Simulation summary

* TiCu3Al2 [P63/mmc], Si substituting for Al, 1 in 12: PBEsol energy of substitution 0.02 eV
* FeRh6Pt [P4/mmm], Au substituting for Fe, 1 in 4: r²SCAN (remark: doubtful) energy of substitution 1.03 eV